Simulation summary

With r2SCAN+D3(BJ), we obtain for TaSn2S5Se (P3m1) an average volume per atom of 22.2 Å³ per atom.